r2SCAN+rVV10 gives the reaction H2(g) → H* + H* (dissociative adsorption; H goes to the N rest atom and H to the In adatom) at an adatom and the nearest rest atom (bare In and bare N) on clean InN(000$\bar{1}$) 2x2, In adatom model (in-plane supercell area 1.30 nm²) a Bader charge of the reacting N atom at the transition state of -1.39 e and a Bader charge of the reacting In atom at the transition state of 1.28 e.